Calculated properties

Electrons in Na2GeO3 (space group Cmc21) was studied in HSE06 + SOC, where its thermoelectric power at 600 K and a carrier density of 1e+18 cm⁻³ equals -477 uV/K, its thermoelectric power at 600 K and a carrier density of 1e+19 cm⁻³ equals -282 uV/K and its thermoelectric power at 600 K and a carrier density of 1e+20 cm⁻³ equals -112 uV/K.
Holes in CaPdBN (space group P4/nmm) was studied in r2SCAN + SOC (remark: The undoped crystal's own electrons and holes change the coefficient by 10 μV/K or more up to 10²⁰ per cm³ at 300 K, up to 10²¹ at 600 K and up to 10²¹ at 900 K, and the second set's often at heavier doping and lower temperature too. Those values, of which some even have their sign reversed, hang on the overlap, and on giving electrons and holes the same relaxation time. r2SCAN can close a real gap. HSE06 gives these bands no gap), where its thermoelectric power at 600 K and a carrier density of 1e+18 cm⁻³ equals -8 uV/K, its thermoelectric power at 600 K and a carrier density of 1e+19 cm⁻³ equals -7 uV/K, its thermoelectric power at 600 K and a carrier density of 1e+20 cm⁻³ equals 3 uV/K and its thermoelectric power at 600 K and a carrier density of 1e+21 cm⁻³ equals 55 uV/K.
Within HSE06 + SOC, holes in TiKPSe₅ (space group C2/m) is found to have a thermoelectric power at 600 K and a carrier density of 1e+18 cm⁻³ of 711 uV/K, a thermoelectric power at 600 K and a carrier density of 1e+19 cm⁻³ of 512 uV/K, a thermoelectric power at 600 K and a carrier density of 1e+20 cm⁻³ of 316 uV/K and a thermoelectric power at 600 K and a carrier density of 1e+21 cm⁻³ of 132 uV/K.
Holes in Ti₂CS MAX phase was studied in r2SCAN + SOC (remark: The undoped crystal's own electrons and holes change the coefficient by 10 μV/K or more up to 10²¹ per cm³ at 300 K, up to 10²¹ at 600 K and up to 10²¹ at 900 K, and the second set's often at heavier doping and lower temperature too. Those values, of which some even have their sign reversed, hang on the overlap, and on giving electrons and holes the same relaxation time. r2SCAN can close a real gap), where its thermoelectric power at 600 K and a carrier density of 1e+18 cm⁻³ equals -29 uV/K, its thermoelectric power at 600 K and a carrier density of 1e+19 cm⁻³ equals -29 uV/K, its thermoelectric power at 600 K and a carrier density of 1e+20 cm⁻³ equals -27 uV/K and its thermoelectric power at 600 K and a carrier density of 1e+21 cm⁻³ equals -10 uV/K.
Electrons in the conduction band of In₄ZnP₄S (space group R3m) was studied in r2SCAN + SOC, where its thermoelectric power at 600 K and a carrier density of 1e+18 cm⁻³ equals -305 uV/K, its thermoelectric power at 600 K and a carrier density of 1e+19 cm⁻³ equals -134 uV/K and its thermoelectric power at 600 K and a carrier density of 1e+20 cm⁻³ equals -45 uV/K.
Within HSE06 + SOC, holes in double perovskite Ba2YSbO6 (space group Fm-3m) is found to have a thermoelectric power at 600 K and a carrier density of 1e+18 cm⁻³ of 812 uV/K, a thermoelectric power at 600 K and a carrier density of 1e+19 cm⁻³ of 613 uV/K, a thermoelectric power at 600 K and a carrier density of 1e+20 cm⁻³ of 415 uV/K and a thermoelectric power at 600 K and a carrier density of 1e+21 cm⁻³ of 218 uV/K.
Within r2SCAN + SOC, electrons in the conduction band of C₁₄H₂₄Ag₂F₄O₄S₄ (space group P-1) (remark: The electrons are so heavy that they may hop rather than move in bands, which the calculation assumes) is found to have a thermoelectric power at 600 K and a carrier density of 1e+18 cm⁻³ of -712 uV/K, a thermoelectric power at 600 K and a carrier density of 1e+19 cm⁻³ of -514 uV/K, a thermoelectric power at 600 K and a carrier density of 1e+20 cm⁻³ of -314 uV/K and a thermoelectric power at 600 K and a carrier density of 1e+21 cm⁻³ of -98 uV/K.
Within HSE06 + SOC, electrons in Ag3VO4 (space group C2/c) is found to have a thermoelectric power at 600 K and a carrier density of 1e+18 cm⁻³ of -661 uV/K, a thermoelectric power at 600 K and a carrier density of 1e+19 cm⁻³ of -462 uV/K, a thermoelectric power at 600 K and a carrier density of 1e+20 cm⁻³ of -265 uV/K and a thermoelectric power at 600 K and a carrier density of 1e+21 cm⁻³ of -82 uV/K.